Calculated properties

At the r2SCAN shifted to the HSE06 gap level, BaGaPaO₅ (C2/c) shows a threshold energy for direct absorption of 1 per micrometer of 5.71 eV, a calculated offset of the absorption onset above the band gap of 0.42 eV, a threshold energy for direct absorption of 10 per micrometer of 6.09 eV, an absorption coefficient at 589 nm from direct transitions of 0.00 per μm and a photovoltaic efficiency limit of a 0.5 μm film from direct optical transitions of 0.0 %.

At the r2SCAN+rVV10 level, RbPaPo3 (P63/mmc) shows a real part of the dielectric function at 633 nm of 4.2 and an imaginary part of the dielectric function at 633 nm of 8.1.

At the r2SCAN meta-GGA level, BaPt2ZnIn (I-4m2) shows a principal component of the electric field gradient at the barium site of 7.97 ×10²¹ V/m², a η of the EFG at Ba of 0.00, a Ba NQCC (absolute value) of 45.5 MHz, a highest Ba NQR frequency of 22.8 MHz, a principal component of the electric field gradient at the zinc site of 1.31 ×10²¹ V/m² and a η of the EFG at Zn of 0.00.

According to r2SCAN meta-GGA, CaZr₄(PO₄)₆ (R3̄) has a r2SCAN band gap without spin-orbit coupling of 4.98 eV.

At the r2SCAN meta-GGA level, RuIrPd (P3m1) shows a calculated fundamental gap including spin–orbit effects of 0.00 eV.

According to r2SCAN meta-GGA, Sr₂CaUN₄ (P2/m) has a conduction-band effective mass of 4.50 m_0.

According to r2SCAN meta-GGA, CaAg₈Ga₄ (I4/mmm) has a bare intraband plasma frequency ħω_p of 5.37 eV, a minimum unscreened plasma energy over polarizations of 4.89 eV, a lowest plasmon excitation energy of 8.49 eV, a localized surface plasmon resonance quality factor −ε_1/ε_2 at 633 nm of 0.80, a solar absorptance at zero transmittance of 26 % and a T_lum (film thickness 10 nm) of 23 %.

At the r2SCAN+U level, FePtO₄ (I4₁md) shows a net magnetic moment μ of 0.17 Bohr magnetons per atom.

At the r2SCAN+U+rVV10 level, Cs₂SrCrI₆ (C2/m) shows an E_f of -1.47 eV per atom.

According to r2SCAN+U, CuTa₂O₆ (Immm) has an E_hull of 18 meV atom⁻¹, a ρ of 8.13 g cm⁻³ and a formation energy E_f calculated with spin–orbit coupling (SOC) of -2.652 eV per atom.

At the r2SCAN meta-GGA level, V₂Rh₉Al (P4/mmm) shows a colour parameter L* of 90, a redness (a*) of -1, a yellowness (b*) of 2 and a metric chroma C*_ab of 2.

According to r2SCAN meta-GGA, SrPd2Al2 (P4/nmm) has an avg. Bader vol. (Sr) of 18.3 Å3, an avg. Bader vol. (Pd) of 30.1 Å3 and an avg. Bader vol. (Al) of 10.9 Å3.

At the r2SCAN meta-GGA level, Zr₃Ni₈In (R3m) shows an avg. Bader vol. (Zr) of 13.5 Å3, an avg. Bader vol. (Ni) of 13.3 Å3 and an avg. Bader vol. (In) of 17.0 Å3.

At the r2SCAN meta-GGA level, Hf2TiP2 (P4/mbm) shows an imaginary part of the dielectric constant due to interband transitions at 0.5 eV of 84, an imaginary part of the dielectric constant due to interband transitions at 0.75 eV of 62, an imaginary part of the dielectric constant due to interband transitions at 1 eV of 46, an imaginary part of the dielectric constant due to interband transitions at 1.25 eV of 33, an imaginary part of the dielectric constant due to interband transitions at 1.5 eV of 22 and an imaginary part of the dielectric constant due to interband transitions at 2 eV of 16.

According to GW (G0W0 from r2SCAN), MgCdTe₂ (Cm) has a calculated minimum direct energy gap of 2.84 eV, a QP weight at the VBM of 0.78, a QP renormalization factor Z_CBM of 0.80, a calculated fundamental gap including spin–orbit effects of 2.60 eV and a calculated E_g^dir (with SOC) of 2.60 eV.

At the r2SCAN meta-GGA level, C14 WBe2 (P63/mmc) shows an elastic tensor component C11 of 479 GPa, an elastic tensor component C12 of 96.6 GPa, an elastic tensor component C13 of 107 GPa, an elastic tensor component C33 of 470 GPa and an elastic tensor component C44 of 182 GPa.

At the HSE06 hybrid DFT level, BaMn₆O₁₂ (C2/m) shows a largest unsigned sphere-projected magnetic moment among manganese sites of 3.29 μ_B.

At the r2SCAN+rVV10 level, RbTlCdBr4 (P21/m) shows an E_f of -1.27 eV per atom.

At the r2SCAN meta-GGA level, LiGdAu₂ (P6₃/mmc) shows an average Bader charge of Li of 0.86 e, an average Bader charge of Gd of 1.65 e and an average Bader charge of Au of -1.26 e.

According to r2SCAN meta-GGA, La₃Rh₄In₄ (Immm) has a hyperbolic bandwidth of 0.00 eV and an interband ε_2 averaged over 800–2500 nm of 40.

At the r2SCAN meta-GGA level, PdAuGa₃ (Immm) shows a real part of the dielectric function at 633 nm of -16 and an imaginary part of the dielectric function at 633 nm of 26.

According to r2SCAN meta-GGA, Cu3InCr8S16 (R3m) has a Cu 3d projected DOS at the Fermi level (states/eV per Cu atom) of 0.48, an In 5s projected DOS at the Fermi level (states/eV per In atom) of 0.002, an In 5p projected DOS at the Fermi level (states/eV per In atom) of 0.009, a Cr 3d projected DOS at the Fermi level (states/eV per Cr atom) of 0.24 and a S 3p projected DOS at the Fermi level (states/eV per S atom) of 0.27.

According to r2SCAN+rVV10, Y7Cu3Te12 (P1) has a conduction-band effective mass of 0.41 m_0.

According to r2SCAN meta-GGA, BaCaB₂O₅ (P2₁/c) has an electron DOS effective mass of 0.52 m_0, a conduction band effective density of states N_c at room temperature of 9.3e+18 cm⁻³, a spacing of the two lowest CBs of 0.15 eV, an effective mass (holes) of 7.4 m_0, a hole DOS effective mass of 9.2 m_0 and an effective density of states in the valence band at room temperature of 7e+20 cm⁻³.